Crystal & Space group & Theory & Result \\
\hline
KLiPaS3 & P2_1/m & r2SCAN+rVV10 shifted to the HSE06 gap & principal refractive index at 589 nm (33° from a) 2.06; refractive index for 589 nm light polarised at an angle of 49° to the b-axis 2.38; refractive index for 589 nm light polarised at an angle of 41° to the b-axis 2.44 \\
SrIn4Se7 & Pmn2_1 & r2SCAN & r2SCAN band gap before spin-orbit correction 1.71 eV \\
Ba3In2O5Cl2 & I4/mmm & r2SCAN shifted to the HSE06 gap & direct absorption edge (α = 1 μm⁻¹) 3.87 eV; computed absorption onset relative to the band gap 0.94 eV; direct absorption edge (α = 10 μm⁻¹) 5.13 eV; 589 nm absorption coefficient due to k-conserving transitions 0.00 per μm; theoretical maximum power conversion efficiency of a 0.5 μm thick solar cell from direct absorption 0.1 % \\
CuAu4Zn2Ge & R-3m & r2SCAN & average atomic basin volume of copper from Bader analysis 11.3 Å³; average atomic basin volume of gold from Bader analysis 19.8 Å³; average atomic basin volume of zinc from Bader analysis 11.4 Å³; average atomic basin volume of germanium from Bader analysis 15.3 Å³ \\